Computed values

Os-substituted 2H-WSe2 (P63/mmc, 4.17% of W replaced, N_Os = 6.7×10²⁰ cm⁻³), bulk layered crystal, periodic neutral dopants, undoped r2SCAN+rVV10 lattice, site symmetry mm2, no SOC / LAK on r2SCAN+rVV10 geometries (remark: not checked against measurements) / calculated mean energy of the impurity band in the gap (above the valence band edge) 0.52 eV / calculated bottom of the impurity band in the gap (above the valence band edge) 0.39 eV / calculated top of the impurity band in the gap (above the valence band edge) 0.59 eV / filling of the impurity band in the gap 100 % / share on Os of the impurity band in the gap 22 % / share on Os's neighbors of the impurity band in the gap 11 %
monoclinic ZrO2 (P21/c), F on O's site next to Nb on Zr's site, charge 0, spin 1, on the O site with 3 Zr at a mean 2.09 Å, about C1 symmetry, nucleus: Nb with 6 O at 2.09 to 2.28 Å and 1 F at 2.22 Å, part of the defect and with the most spin / r2SCAN on HSE06 geometries (remark: transition-metal guests' couplings missed their lab check; much of the isotropic part may be the PAW potential's error; the PAW potential put a test molecule's isotropic part far off; the orbital term is left out, and may be large; in a test radical the isotropic part was over 25% off the all-electron value) / isotropic ⁹³Nb hyperfine coupling a -263 MHz
a shorted capacitor of polar (Pca21) Hf0.5Zr0.5O2 (001) between ZrN(110) electrodes, 8 cation planes thick, ordered alloy, rock-salt ZrN strained to fit the film, abrupt single-domain model, polarization counted from cubic fluorite / r2SCAN+rVV10 (remark: not checked against measurements) / mean out-of-plane polar cation-anion offset in the bulk 0.29 Å
MoF6 adsorbate on a bare m-HfO2(001) slab, intact molecule, surface coverage 0.95 nm^-2 / rev-vdW-DF2//r2SCAN+rVV10 (remark: not checked against measurements; partly dissociated, with a bond stretched by over 18%; the surface is metastable, as it has a lower form; at best metastable, as a reacted form is lower in r2SCAN+rVV10; a bond of the surface opens) / adsorption energy (negative if bound) -2.37 eV
C at the transition state for diffusion into the stepped Rh(211) surface, carbon coverage 1.4 nm⁻², connecting the most favorable sites on the surface and at most 2.15 Å beneath it / rev-vdW-DF2 / vibrational frequency of C in the fixed host (lower of two modes across the path) 591 cm⁻¹ / vibrational frequency of C in the fixed host (higher of two modes across the path) 830 cm⁻¹
cadmium-doped wurtzite ZnO (8.33% of cation sites), (0001) film, -2% biaxial strain, Zn44Cd4O48 SQS cell, homogeneous polarization switching via the h-BN-like structure / r2SCAN+rVV10 / mean travel of the anions relative to the cations 1.397 Å / effective charge of an anion over its travel -1.95 e
corundum (Al2O3), pair made of substitutional carbon on the aluminum site and substitutional magnesium on the aluminum site, charge -1, spin 1/2, about C1 symmetry, nucleus: Al with 6 O at 1.76 to 2.08 Å, 2.9 Å from the atom with the most spin / PBEsol on HSE06 geometries / quadrupole coupling eQVzz/h of ²⁷Al -7.45 MHz / net spin on the atom (in its Voronoi cell) 0.006 electrons
w-AlN, pair made of substitutional magnesium on the aluminum site and substitutional yttrium on the aluminum site, charge +1, spin 1, about C1 symmetry, nucleus: Al with 4 N at 1.85 to 1.91 Å, 1.91 Å from the atom with the most spin / r2SCAN on HSE06 geometries (remark: the isotropic part lacks core polarization) / isotropic ²⁷Al hyperfine coupling a -12.2 MHz / axial ²⁷Al hyperfine coupling b (A∥ = a + 2b) 0.64 MHz
rutile (O2Ti), substitutional aluminum on the titanium site, total spin moment of 2 μB in the +1 charge state and 1 μB in the 0 charge state / HISS + one-dimensional multiphonon theory with HSE06 coupling (remark: depends on the cell's size; from an extrapolated curve; other routes probably dominate; such values missed their lab check badly, and real capture can be far faster) / direct multiphonon capture cross-section at 300 K (electron capture at charge +1) 2e-24 cm²
SiH2(CH3)2···Al(CH3)2Cl product complex formed by gas-phase ligand exchange between SiH2ClCH3 and Al(CH3)3, spin multiplicity 1 / PBE0-D3(BJ)//ωB97X-D3(BJ) (remark: not checked against measurements) / enthalpy at 298 K relative to the separated reactants -111.6 kJ/mol
diamond-cubic Ge (Fd-3m), pair made of a substitutional gallium impurity and a substitutional antimony impurity, charge-state-specific ground-state geometry / DD-r2SCAN / relaxation volume (charge 0) 11.8 Å³ / slope of the formation energy with tensile biaxial strain in the (001) plane (charge 0) -71 meV/% / slope of the formation energy with tensile strain under uniaxial stress along [110] (charge 0, minimum over orientations) -35 meV/% / slope of the formation energy with tensile strain under uniaxial stress along [110] (charge 0, maximum over orientations) -34 meV/%
the gas-phase ion-pair formation e⁻ + TaCl3(OiPr)2 → TaCl3(OiPr)⁻ + OiPr⁺ (rearranged) + e⁻ / B2GP-PLYP-D3(BJ)//ωB97X-D3(BJ) (remark: not checked against measurements) / thermochemical threshold energy at 0 K 8.73 eV
a parallel bilayer of Bi2Te3 sliding from AbCaB CaBcA to AbCaB AbCaB stacking, sites lettered from the bottom, anions in capitals / DFT-LDA (remark: not checked against measurements) / lattice constant (fixed at the lone layer's) 4.310 Å / sliding barrier (out of AbCaB CaBcA stacking) 90.86 meV per unit cell / sliding barrier per area (out of AbCaB CaBcA stacking) 5.649 meV/Å² / sliding barrier (out of AbCaB AbCaB stacking) 12.70 meV per unit cell / peak interlayer shear stress (out of AbCaB CaBcA stacking) 1018 MPa
amorphous Ga-Zn oxide (Ga:Zn = 2:1), O atom (of a hydroxyl; neighbours Ga at 1.94 Å (which has 4 O), Zn at 2.11 Å (4 O), Zn at 2.14 Å (4 O); H at 0.974 Å; 0.97 Å from the defect) at interstitial H (charge +1; as a hydroxyl; nearest metals Ga at 2.4 Å, Zn at 2.5 Å, Zn at 2.6 Å, Ga at 2.8 Å and Ga at 3.1 Å), 1 eV broadening, energy scale calibrated to ZnO's measured peak / r2SCAN with a full core hole (remark: not checked against measurements; a learned potential made the glass) / peak cross-section of the O K-edge absorption (the only peak) 1.76 Mb
Al3Sc (Pm-3m), calcium diffusing by the vacancy mechanism, substitutional on the Al site, paired with V_Al / optB86b-vdW on r2SCAN geometries (remark: the same calculation in r2SCAN missed its lab check) / activation energy of diffusion at a fixed vacancy concentration 0.86 eV
a-In–Ga–Zn–O with cation ratio In:Ga:Zn = 2:1:2, Zn atom (bonded to 4 O; 3.87 Å from the defect) at interstitial H (charge -1; as a hydroxyl; nearest metals Zn at 2.6 Å, Zn at 2.7 Å, In at 2.7 Å, Ga at 3.0 Å and Zn at 3.2 Å) / r2SCAN meta-GGA (remark: such values missed their lab check; a learned potential made the glass; it may ionize in a larger cell; metals trap two of the electrons, and in HSE06 such forms are almost never as stable as charge +1; includes a lasting rearrangement of the glass) / quadrupole coupling C_Q of ⁶⁷Zn -20.9 MHz / field-gradient asymmetry η 0.58